Calculated properties

PBEsol predicts that the band of the Hf-O stretch of OH bonded to Hf and Zr (mixed with the skeletal bend at Zr bonded to three Cl and two O; one mode per cell) at the reacting site after the step Hf-O-H* + ZrCl4 → Hf-O-ZrCl3* + HCl (earlier: HfCl4 binds at O-H and loses Cl as HCl, then H2O replaces the grafted group's Cl with OH, releasing HCl (three times)) on SiO2(101) (α-cristobalite, 4.9 single silanols/nm²) (1.6 nm² supercell) (remark: the product may have lower forms) has an average bond length for the stretching mode of 2.067 angstrom.